Computed values

1. RuLa₃Sb [Pnma]: r²SCAN+rVV10 V/N 30 A^3/atom
2. MgFeSb6 [C2/m]: r²SCAN+rVV10 V/N 28 A^3/atom
3. Ru₃AgO₁₂ [R3c]: DFT-r2SCAN V/N 21 A^3/atom
4. Ni₆Mg₆Ca [Immm]: DFT-r2SCAN V/N 15 A^3/atom
5. Sn₉CaSr₂ [P4/mmm]: DFT-r2SCAN V/N 28 A^3/atom
6. V₂HgO₂F₈ [P1̄]: r²SCAN+rVV10 V/N 13 A^3/atom
7. PtCa₆Te₂ [P6̄2m]: r²SCAN+rVV10 V/N 30 A^3/atom
8. Na4DyPu3S8 [R-3m]: DFT-r2SCAN V/N 24 A^3/atom